formula & space group & case & theory & chemical isomer shift of antimony with respect to InSb [mm/s] & quadrupolar coupling constant at the Sb nucleus [mm/s] & electric field gradient (EFG) V$_{zz}$ at antimony nuclei [×10²¹ V/m²] & η of the EFG at Sb \\
\hline
Ti$_{2}$SbSe$_{6}$ & #12 & 121Sb Mössbauer parameters & r2SCAN+rVV10 & -2.45 & -1.86 & 4.23 & 0.33 \\